DFT results

Cd5S2SeTe2 (R3m), -2.25% uniaxial strain along [0001]
functional: PBEsol
lowest optical phonon at the zone centre (negative if imaginary): 19.81 cm⁻¹

FeMn3P4 (Pm, No. 6)
functional: PBEsol
density of states within about 0.2 eV of the Fermi level: 0.648 states/eV per atom
spin polarisation near the Fermi level: -50.17 %
largest spin moment on one atom: 1.505 μB

FeNbS4 (Pm)
functional: rev-vdW-DF2
mean distance from the S site to its 3 nearest neighbours: 2.368 Å

SnCdO2 (P4mm, No. 99), at 2 GPa
functional: PBE+D3(BJ)
lattice constant a: 3.929 Å
lattice constant c: 4.153 Å
density: 6.814 g/cm³
mean distance to the nearest neighbour: 2.205 Å